First-principles data

PBEsol gives the (100) surface plane of tetragonal CaPt$_2$Ga$_2$ [P4/nmm] (4.1 Å film) (remark: doubtful) a density of states N(E) averaged over approximately E$_F$ ± 0.2 eV of 0.313 states/eV per atom.

r2SCAN gives the (100) surface of CaPdCd [Pnma] (10.8 Å film) a density of states N(E) averaged over approximately E$_F$ ± 0.2 eV of 0.456 states/eV per atom.

N12 gives the (10-10) surface of La3AuGa3Ge2 [P-62m] (12.6 Å film) a density of states N(E) averaged over approximately E$_F$ ± 0.2 eV of 0.477 states/eV per atom.

MS-PBEl gives the (100) surface plane of orthorhombic VPt$_2$Pd$_6$ [Fmmm] (7.7 Å film) a density of states N(E) averaged over approximately E$_F$ ± 0.2 eV of 1.067 states/eV per atom.

HSE06 gives the (010) surface plane of orthorhombic WMoGe$_2$Si$_2$ [Amm2] (6.9 Å film) (remark: doubtful) a density of states N(E) averaged over approximately E$_F$ ± 0.2 eV of 0.496 states/eV per atom.

OFR2 gives a (001) film of ZnInGa (about 12 Å thick (on the ordered crystal's own axes), with Al for the outermost Ga) (remark: doubtful) a density of states N(E) averaged over approximately E$_F$ ± 0.2 eV of 0.357 states/eV per atom.

HSEsol gives the (100) surface plane of tetragonal Sr$_2$NbO$_4$ [I4/mmm] (8.0 Å film) a density of states N(E) averaged over approximately E$_F$ ± 0.2 eV of 0.220 states/eV per atom.

HSE06 gives a (110)-oriented film of GdCu (about 12 Å thick, with Mg for the outermost Cu) a density of states N(E) averaged over approximately E$_F$ ± 0.2 eV of 0.706 states/eV per atom, an electron spin polarization in an energy window around E$_F$ of 24.46 % and a largest local spin magnetic moment μ$_{spin}$ of 7.388 μB.

PBEsol gives the (100) surface plane of tetragonal MgLaPdSi$_2$ [I-4m2] (8.3 Å film) a density of states N(E) averaged over approximately E$_F$ ± 0.2 eV of 0.560 states/eV per atom.

rev-vdW-DF2+U+SOC predicts that TbNi2Ge2 [I4/mmm, tetragonal] has a density of states N(E) averaged over approximately E$_F$ ± 0.2 eV of 0.663 states/eV per atom, a largest local spin magnetic moment μ$_{spin}$ of 5.881 μB and a magnitude of the largest atomic orbital magnetic moment of 1.150 μB.

PBEsol gives the (110) surface of Cr3C2 [Cmcm] (5.3 Å film) a density of states N(E) averaged over approximately E$_F$ ± 0.2 eV of 0.826 states/eV per atom.

r²SCAN+SOC predicts that tetragonal SrZrPt$_2$ [P4/mmm] has a density of states N(E) averaged over approximately E$_F$ ± 0.2 eV of 0.536 states/eV per atom and an average v$_F$ of 4.892 10⁵ m/s.